hydroxylated α-cristobalite SiO2(101) (single silanols, 4.9 OH/nm²), reaction OH* + AcOH → OAc* + H2O (surface group's replacement), periodic cell with a 1.63 nm² cross section
functional: transition-state theory on HSE06-D3(BJ)//r2SCAN+rVV10 with a CCSD(T) cluster correction
remark: not checked against measurements
log10 of the rate constant of crossing the barrier in s⁻¹ (from the adsorbed state, 300 °C): 1.3
log10 of the rate constant of crossing the barrier in s⁻¹ (from the adsorbed state, 400 °C): 2.9

cubic Y2O3, N_{O}–Ge_{Y} pair, charge +1, spin 1/2, on the Y site with 6 O at a mean 2.28 Å, about C1 symmetry, nucleus: O with 3 Y at 2.18 to 2.22 Å, 2.75 Å from the atom with the most spin
functional: DD-PBE0 on HSE06 geometries
isotropic ¹⁷O hyperfine coupling a: -18.6 MHz
axial ¹⁷O hyperfine coupling b (A∥ = a + 2b): -11.9 MHz
quadrupole coupling eQVzz/h of ¹⁷O: -1.06 MHz
net spin on the atom (in its Voronoi cell): 0.070 electrons

cubic GaSb (space group F-43m, no. 216), under uniaxial strain perpendicular to (110), in-plane lattice parameters fixed
functional: r2SCAN
in-plane normal stress (along [001], at the highest stress, positive in tension): 4.09 GPa
in-plane normal stress (perpendicular to [001] in the plane, at the highest stress, positive in tension): 1.62 GPa
shortest Ga-Sb distance (among the unstrained crystal's neighbours, at the highest stress): 2.71 Å
longest Ga-Sb distance (among the unstrained crystal's neighbours, at the highest stress): 3.06 Å

thermal ALD of Mo on Mo(111) from MoO2I2, then O2, then H2, doses: 10 Pa for 2 s then 100 Pa for 10 s then 100 Pa for 10 s, with 5 s purges
functional: a mean-field microkinetic model on rev-vdW-DF2 (worse than guessing on published processes)
remark: this model missed its lab check; a real surface may go on oxidising; saturation is unsure, as dense layers rebuild the surface; no growth of Mo, with solid MoO2 favoured; that may be false, as this functional puts deposition too far uphill
net Mo growth per cycle (100 °C): 0.00 atoms/nm²
net Mo growth per cycle (200 °C): 0.00 atoms/nm²

Si3N4(0001) (β phase, NH2: 6.0 nm⁻², NH: 6.0 nm⁻²), C atom (in C2H10N3Si; bonded to 3 H and N; one of 2 alike) of the adsorbed product of the step N-SiH(NMe2)2* + N2H4 → N-SiH(NMe2)(NHNH2)* + HNMe2 (earlier: SiH(NMe2)3 binds at N-H and loses NMe2 as HNMe2), coverage 0.67 × 10¹⁴ cm⁻²
functional: r2SCAN ΔSCF on r2SCAN+rVV10 geometries
remark: not checked against measurements; the product may have lower forms
core-level C 1s binding-energy shift (relative to C bonded to 3 H and N in gaseous SiH(NMe2)3): -1.18 eV
initial-state part of the C 1s shift (relative to C bonded to 3 H and N in gaseous SiH(NMe2)3): -0.27 eV
final-state (screening) part of the C 1s shift (relative to C bonded to 3 H and N in gaseous SiH(NMe2)3): -0.91 eV

interstitial H in the near-interface region of a pseudomorphic In0.5Ga0.5As/InP(001) heterostructure, 3.1 Å into In0.5Ga0.5As from interface 1, bonded to 1 As in charge state +1 and to 1 Ga in charge state -1
functional: TASK
remark: one site in one model; shallow levels aren't counted
stable charge with the Fermi level at the VBM of In0.5Ga0.5As: 1 e
stable charge with the Fermi level at the CBM of In0.5Ga0.5As: -1 e

hexagonal WC (space group P-6m2, no. 187), P diffusing interstitially, P replacing C at rest, the C atom expelled, fastest in-plane direction of (001), under 1 bar of P2 gas, ideal dilute solution, no compound phase
functional: r2SCAN + harmonic transition-state theory
remark: not checked against measurements; the small cell strains the interstitial, raising its energy; the small cell strains the saddle, raising its energy; the barrier within one plane is at rougher settings; one saddle of the network is mostly a move of host atoms, with an assumed prefactor; one hop wasn't confirmed by a DFT saddle, so a barrier may be higher
log10 of the permeability in atoms/(m s) (100 °C): -82.5
log10 of the permeability in atoms/(m s) (400 °C): -38.1
log10 of the permeability in atoms/(m s) (800 °C): -17.4

alpha-Al2O3 (space group R-3c, no. 167), Y_{Al}–Ge_{Al} pair, charge 0, spin 1/2, about C3 symmetry, nucleus: O with 2 Al at 1.83 to 1.85 Å, 1 Ge at 2.12 Å and 1 Y at 2.27 Å, 2.12 Å from the atom with the most spin, mean of 3 alike
functional: PBEsol on HSE06 geometries
remark: this charge is never the stable one
isotropic ¹⁷O hyperfine coupling a: -64.1 MHz
axial ¹⁷O hyperfine coupling b (A∥ = a + 2b): -10.9 MHz
quadrupole coupling eQVzz/h of ¹⁷O: 3.09 MHz
net spin on the atom (in its Voronoi cell): 0.071 electrons